Simulation summary

| Crystal | Space group | Case | Functional | Remark | Result |
|---|---|---|---|---|---|
| Cu2CoSiSe4 | Pmn21 | - | GGA-PBEsol | not the ground state | D(E) averaged from about 0.4 eV below to about 0.4 eV above E$_{F}$ 0.454 states/eV per atom; spin polarization around the Fermi energy -55.29 %; maximum local spin moment 1.966 μB |
| TaZrK$_{2}$N$_{6}$ | P4/mmm, tetragonal | ordered, space group P4/mmm, 67% unlike pairs | HSE | - | D(E) averaged from about 0.4 eV below to about 0.4 eV above E$_{F}$ 0.820 states/eV per atom |
| GaTi$_{3}$N$_{2}$ | P6$_{3}$/mmc, hexagonal | 7.5 GPa | MGGAC | - | D(E) averaged from about 0.4 eV below to about 0.4 eV above E$_{F}$ 0.450 states/eV per atom |
| BiBa$_{4}$O$_{6}$ | R-3c, rhombohedral | -2.4% (10-10) biaxial strain | BLYP | - | D(E) averaged from about 0.4 eV below to about 0.4 eV above E$_{F}$ 0.235 states/eV per atom |
| InSb$_{4}$Te$_{7}$ | P-3m1, trigonal | - | r2SCAN+rVV10 | - | D(E) averaged from about 0.4 eV below to about 0.4 eV above E$_{F}$ 0.233 states/eV per atom |
| TiCoRhSi | Cmmm | -1% biaxial strain in the (001) plane | r2SCAN+rVV10 | - | D(E) averaged from about 0.4 eV below to about 0.4 eV above E$_{F}$ 0.615 states/eV per atom |
| PdNiPt$_{2}$Se$_{8}$ | P-1, triclinic | - | r²SCAN | - | D(E) averaged from about 0.4 eV below to about 0.4 eV above E$_{F}$ 0.337 states/eV per atom |
| Sc3RhCo2 | I4/mmm | at 4.5 GPa | BEEF-vdW | - | D(E) averaged from about 0.4 eV below to about 0.4 eV above E$_{F}$ 0.473 states/eV per atom; spin polarization around the Fermi energy 10.78 %; maximum local spin moment 0.555 μB |
| AlCdZnRh$_{4}$Ti | P4mm, tetragonal | +3% strain applied along the [001] axis | r²SCAN | - | D(E) averaged from about 0.4 eV below to about 0.4 eV above E$_{F}$ 0.292 states/eV per atom; E(ε) − E(0) 6.129 meV per atom; longitudinal stress in uniaxial tension (+) or compression (−) 4.426 GPa |
| Nb2WMoSe8 | Pmm2 | +0.75% uniaxial strain along [100] | r2SCAN+D3(BJ) | - | D(E) averaged from about 0.4 eV below to about 0.4 eV above E$_{F}$ 0.396 states/eV per atom; E(ε) − E(0) 0.434 meV per atom; longitudinal stress in uniaxial tension (+) or compression (−) 1.108 GPa |
| SnSi$_{7}$C$_{3}$Ge$_{5}$ | R3m, rhombohedral | +1.5% [1-100]/[11-20] shear strain | HSE | - | D(E) averaged from about 0.4 eV below to about 0.4 eV above E$_{F}$ 0.048 states/eV per atom; E(ε) − E(0) 0.793 meV per atom; shear stress τ 0.961 GPa |
| BaSb$_{5}$O$_{8}$ | P4/m, tetragonal | - | r²SCAN | - | D(E) averaged from about 0.4 eV below to about 0.4 eV above E$_{F}$ 0.167 states/eV per atom |